Calculated properties

Task: estimate the r2SCAN+rVV10 with HSE06 band edges result for Mg replacing In in Ba2InSbSe5 [Cmc2_1, no. 36] (under the most favorable growth conditions for the defect) (remark: By its imaginary polar vibration the perfect crystal would distort at 0 K, and these numbers are for the undistorted form).
Answer: formation energy with Fermi level at valence band top (charge +1) 0.76 eV, formation energy with Fermi level at valence band top (charge 0) 0.63 eV and formation energy with Fermi level at valence band top (charge -1) 0.64 eV

Q: What does r2SCAN+rVV10 with HSE06 band edges give for Mg on Al's site in GaAlSb2 [R3m] (in the growth that favours it most)?
A: The formation energy with Fermi level in mid gap is 0.40 eV.

Q: What does r2SCAN with HSE06 band edges give for MgZn3S4 [I-42m, no. 121]?
A: The p type limit above valence band is -0.10 eV and the n type limit below conduction band is 0.12 eV.

Q: What does r2SCAN+rVV10 give for a neutral S vacancy in KCeSiS4 [P21/m] (site 4f at 0.5 0.0 0.23, S-rich)?
A: The formation energy is 2.94 eV.

Q: What does DD-RSH-CAM give for the Li self-interstitial in LiTlS [P4/nmm, no. 129]?
A: The transition level above valence band (+1/0) is 1.73 eV and the transition level below conduction band (+1/0) is 0.00 eV.

Q: What does r2SCAN give for a defect pair of Si replacing As and In replacing Ga in GaAs?
A: The binding energy (positive if they attract) (In_Ga(0) + Si_As(-1) → In_Ga–Si_As(-1)) is -0.09 eV.

Task: estimate the HSE06 result for Si replacing Ga in GaAl2P3 [Cc, no. 9].
Answer: transition level above valence band (+1/0) 2.24 eV and transition level below conduction band (+1/0) 0.05 eV

Q: What does r2SCAN give for the (10-14) surface of InNb3(PO4)6 [R3] (ending in O (out of 3 O) over O, 2 O, half a plane of P, O, half a plane of O and 2 P and, on the other side, ending in half a plane of O over O, 2 O, half a plane of P, 2 O (out of 3 O) and P2O)?
A: The mean surface energy is 1.27 J/m² and the mean tensile surface stress averaged over directions is 1.1 N/m.

Q: What does r2SCAN give for a NaMoSbO5(1 1 0) slab [P2_1/c, no. 14] (top layer O, then O, O, Mo and MoSbO)?
A: The surface energy is 0.39 J/m².

Q: What does r2SCAN give for the (1 0 0) face of tilasite (CaMg(AsO4)F) (top layer O, then O and CaMgAsF, from the bulk band edges)?
A: The electron affinity is 2.74 eV.

Q: What does r2SCAN with HSE06 band edges give for an O vacancy in Sr3MoO6 [P2_1/c, no. 14] (Wyck. 4e, frac. coords [0.18, 0.05, 0.28]) (remark: further charges may be stable; From another starting structure this defect rearranged the whole cell, so a lower form exists, its energies are upper limits, and its levels may be wrong)?
A: The unpaired electrons (charge +2) is 0.00 and the unpaired electrons (charge +1) is 1.

Q: What does r2SCAN+U give for MgV4O10 [P-1, no. 2]?
A: The formation energy is -2.50 eV per atom.

Q: What does r2SCAN with HSE06 band edges give for the Li self-interstitial in Li2CN2 [I4/mmm, no. 139] (remark: further charges may be stable)?
A: The unpaired electrons (charge +1) is 0.00 and the unpaired electrons (charge 0) is 1.

Task: estimate the r2SCAN result for a perovskite SrTaO2N(1 1 0) slab [I4/mcm, no. 140] (top layer O, then Ta2N2, from the bulk band edges).
Answer: electron affinity 4.28 eV

Task: estimate the r2SCAN+rVV10 with HSE06 band edges result for Zr replacing Tb in Rb2TbScTe4 [P2/m, no. 10].
Answer: zero phonon line (hole capture at charge 0) 1.17 eV, relaxation energy (hole capture at charge 0) 0.25 eV, mean phonon energy (hole capture at charge 0) 20 meV, lower bound on the Huang Rhys factor (hole capture at charge 0) 12.7, classical barrier to nonradiative capture (hole capture at charge 0) 0.85 eV and emission peak if radiative (hole capture at charge 0) 0.92 eV

Task: estimate the r2SCAN result for an electron trapped by its own lattice distortion in Sr2Zn2O2SeS [P3m1, no. 156] (remark: no self-trapped carrier was found).
Answer: trapping energy 0.00 eV

Q: What does r2SCAN give for a GeSiS4(1 1 0) slab [I-4, no. 82] (top layer Ge, then S, from the bulk band edges)?
A: The ionization energy is 6.16 eV.

Task: estimate the r2SCAN+rVV10 with HSE06 band edges result for H at an interstitial site in As2Se3 [P-1, no. 2] (under the most favorable growth conditions for the defect).
Answer: formation energy with Fermi level in mid gap 1.67 eV

Q: What does r2SCAN+rVV10 give for a chalcopyrite ZnGeSb2(0 0 1) slab (top layer half a layer of Sb, then ZnGe, from the bulk band edges)?
A: The ionization energy is 4.65 eV.

Q: What does HSE06 give for Ba replacing Zr in m-ZrO2 (remark: the host may rearrange around Ba_Zr(0))?
A: The transition level above valence band (0/-2) is 1.59 eV and the transition level below conduction band (0/-2) is 3.62 eV.

Q: What does HSE06 give for the (01-12) surface of calcite-type GaBO3 [R-3c] (ending in half a plane of BO over O, from the bulk band edges)?
A: The electron affinity is 3.58 eV.

Q: What does r2SCAN with HSE06 band edges give for a Cu vacancy in SrCuScS3 [Cmcm, no. 63]?
A: The transition level above valence band (0/-1) is 0.03 eV and the transition level below conduction band (0/-1) is 1.86 eV.

Task: estimate the r2SCAN with HSE06 band edges result for H at an interstitial site in SrO2 [C2/c, no. 15].
Answer: emission width at 300 K (electron capture at charge 0) 0.64 eV

Task: estimate the r2SCAN result for a ZnBe3Te4(1 1 0) slab [P-43m, no. 215] (top layer Be2Te2, then ZnBeTe2, from the bulk band edges).
Answer: electron affinity 3.19 eV

Task: estimate the r2SCAN+rVV10 with HSE06 band edges result for K replacing Ba in Ba2CaBi2 [Cmc2_1, no. 36] (at (0, 0.04, 0) on Wyckoff site 4a, growth optimized to form this defect).
Answer: formation energy with Fermi level at valence band top (charge 0) 1.33 eV and formation energy with Fermi level at valence band top (charge -1) 1.37 eV

Task: estimate the r2SCAN with HSE06 band edges result for Li replacing Hg in Cu2HgO4 [I4_1/a, no. 88] (remark: further charges may be stable).
Answer: transition level above valence band (+1/-1) 0.42 eV and transition level below conduction band (+1/-1) 1.19 eV

Task: estimate the r2SCAN+rVV10 result for AuNb2Se6 [C2/m, no. 12].
Answer: exfoliation energy 22.8 meV/Å², exfoliation energy 83 meV/atom, layer states at Fermi level 0.35 per eV per atom, layer work function 4.99 eV and layer thickness between outermost nuclei 3.95 Å

Task: estimate the r2SCAN with HSE06 band edges result for interstitial H in wurtzite AlAs [P63mc] (in the growth that favours it most).
Answer: formation energy with Fermi level at valence band top (charge +1) 1.26 eV and formation energy with Fermi level at valence band top (charge -1) 3.06 eV

Task: estimate the r2SCAN with HSE06 band edges result for a Ge vacancy in ZnGa2GeN4 [I-42m, no. 121] (in equilibrium with the host's decomposition products) (remark: further charges may be stable).
Answer: formation energy with Fermi level at valence band top (charge -2) 12.15 eV, formation energy with Fermi level at valence band top (charge -3) 15.14 eV and formation energy with Fermi level at valence band top (charge -4) 18.54 eV

Q: What does r2SCAN with HSE06 band edges give for a Nb vacancy in CuNb13O33 [C2/m, no. 12] (site multiplicity 4, Wyckoff letter i, coordinates 0.14, 0, 0.97) (remark: By its imaginary polar vibration the perfect crystal would distort at 0 K, and these numbers are for the undistorted form)?
A: The transition level above valence band (0/-1) is 0.07 eV, the transition level below conduction band (0/-1) is 1.90 eV, the transition level above valence band (-4/-5) is 1.36 eV and the transition level below conduction band (-4/-5) is 0.61 eV.

Task: estimate the r2SCAN result for a SrLaRh4(1 0 0) slab [F-43m, no. 216] (top layer half a layer of Sr, then 2 Rh).
Answer: surface energy 1.49 J/m²

Q: What does HSE06 give for an As vacancy in CdSiAsP [I2_12_12_1, no. 24]?
A: The transition level above valence band (0/-1) is 0.84 eV and the transition level below conduction band (0/-1) is 1.01 eV.